Calculated properties

In3GaAlP5 in R3m was studied in vdW-DF, where its electron effective mass equals 0.12 m_0.

ordered Mg₀.₅Cd₀.₅O in R3m (under biaxial strain of +1.2% in the (0001) plane) was studied in rVV10, where its strain energy per atom equals 1.979 meV per atom and its mean biaxial stress (tension positive) equals 1.893 GPa.

Within DD-r2SCANH, tetragonal scheelite BiVO₄ (under biaxial strain of +1% in the (001) plane) is found to have a theoretical lowest direct bandgap of 3.622 eV.

intermetallic AuCu₃Zn₄ in P4/mmm ([100]–[001] shear strain: +3%) was studied in PET-OMat-S (machine-learned potential) (remark: without LO-TO splitting), where its highest optical phonon frequency at Γ equals 204 cm-1.

La3FeBi in R3m (-2% biaxial strain in the (0001) plane) was studied in vdW-DF3-opt1, where its theoretical bandgap equals 0.00 eV.

Within DFT (PBEsol), scheelite-type ScVO4 in I41/a (+1.5% biaxial strain in the (001) plane) is found to have a strain energy per atom of 4.673 meV per atom and a mean biaxial stress (tension positive) of 4.697 GPa.

La₂FeAlO₆ (lanthanum iron aluminum oxide) in I4/m ((001) in-plane biaxial strain of +3%, no out-of-plane cell relaxation) was studied in DFT (PBEsol) (remark: not the ground state; doubtful: two programs disagree under PBEsol), where its theoretical bandgap equals 0.34 eV.

Within DFT (r2SCAN), TaNbCo2Si2 in P-4m2 (+1.5% biaxial strain in the (001) plane, other dimensions held) (remark: without LO-TO splitting) is found to have a highest optical phonon frequency at Γ of 376 cm-1.

RbAuSeS in Pmc2₁ was studied in DFT (PBEsol), where its enthalpy of formation equals -0.59 eV atom⁻¹.

Within hybrid DFT (HSE06), Mg2HgZnS4 in P3m1 is found to have an atomic volume of 22.8 A^3/atom.

Within SOGGA, Ga₄In₂N₄SbP in Cm is found to have an enthalpy of formation of -0.16 eV atom⁻¹.

RbRhO₂ (rubidium rhodium oxide) in R3̄m was studied in DFT (PBEsol) (remark: without LO-TO splitting), where its highest optical phonon frequency at Γ equals 498 cm-1.

PbZn3SSe3 in Cm was studied in DFT (PBEsol), where its compression modulus equals 42 GPa.

Within DFT (PBEsol), ScRuCo2C in P4/mmm is found to have an atomic volume of 11.5 A^3/atom.

intermetallic TaNi₂In in Fm3̄m was studied in SOGGA, where its enthalpy of formation equals -0.22 eV atom⁻¹.

Within DFT (LDA), Ga₂AlAsS₃ in Cm is found to have an enthalpy of formation of -0.76 eV atom⁻¹.

Within HISS, ordered Sn₀.₅Ge₀.₅O in P4/nmm (+2% strain along the [100] axis, no transverse cell relaxation) is found to have a theoretical lowest direct bandgap of 2.952 eV.

Cd5HgS6 in P3m1 was studied in DFT (r2SCAN), where its enthalpy of formation equals -0.73 eV atom⁻¹.

ordered BeS₀.₅Te₀.₅ in I4̄2d ((001) in-plane biaxial strain of +3.6%, no out-of-plane cell relaxation) was studied in PBEsol+D3(BJ)+SOC, where its theoretical lowest direct bandgap equals 1.886 eV.

Within rVV10, BiTeF in P3m1 is found to have a min. optical phonon freq. at Γ (imag. as negative) of 78.08 cm-1.

Within DFT (r2SCAN), AuNiO₂ (gold nickel oxide) in R3̄m is found to have an electronic density of states near the Fermi level (within about 0.2 eV) of 0.447 states/eV per atom, a ⟨vF⟩ of 3.063 10⁵ m/s, a spin polarisation near the Fermi level of 75.33 % and a largest atomic spin magnetic moment of 1.148 μ_B.

CaNbO₃ (calcium niobium oxide) in Imma was studied in MACE-MPA-0 (machine-learned potential), where its enthalpy of formation equals -2.89 eV atom⁻¹.

Within hybrid DFT (HSE06), TaW2Si6 in C222 is found to have an electronic density of states near the Fermi level (within about 0.2 eV) of 0.197 states/eV per atom.

Within DFT (PBEsol), Ba₃NP in P6₃/mmc is found to have an electron effective mass of 0.31 m_0.